Computed values

According to HSE12, LaO₂ [#12] has a theoretical band gap of 5.67 eV.
According to HSEsol, Rh₃Pd₃Zn₃InGa₂ [#35] (P = 8 GPa) has a theoretical band gap of 0.00 eV.
At the PET-MAD-S 1.6 (machine-learned potential) level, ordered Cd₀.₅Zn₀.₅SnTe₂ [#12] shows a volume of 28.8 Å³/atom.
At the TPSSh level, CuAgIn₂Se₂Te₂ [#1] shows a theoretical smallest direct gap of 0.619 eV.
According to r2SCAN+rVV10, stannite Cu₂HgSnTe₄ has a formation energy of -0.16 eV/atom.
According to DFT (PBEsol), In₅NP₄ [#160] (-3% axial strain in the [0001] direction) has a lowest optical phonon at the zone centre (negative if imaginary) of 35.05 cm⁻¹.
According to vdW-DF2, ordered LiTa₀.₅Nb₀.₅O₃ [#38] (+1% (001) biaxial strain) has a volume of 14.9 Å³/atom.
At the SOGGA level, Na2ScO6I [R-3] shows an elastic Debye temperature of 560.6 K.
At the DFT (LDA) level, V₆WPt [#139] shows a density of states within about 0.2 eV of the Fermi level of 0.745 states/eV per atom.
According to DFT (PBEsol), GaAl₂As₂Sb [#119] (remark: doubtful) has a mean electronic relative permittivity of 12.29 and a long-wavelength refractive index (mean over directions) of 3.506.
At the HSE06+BSE level, Mg₂C₃ [#12] (+2.4% axial strain in the [001] direction) shows a binding energy of the lowest direct exciton of 0.272 eV and an energy of the lowest bright exciton of 2.500 eV.
According to DFT (PBEsol), Sc₅Nb₂O₁₂ [#12] (fixed La₅Nb₂O₁₂ cell) (remark: doubtful: a missing or small moment may come from starting with too little spin, or none) has a density of states within about 0.4 eV of the Fermi level of 0.122 states/eV per atom.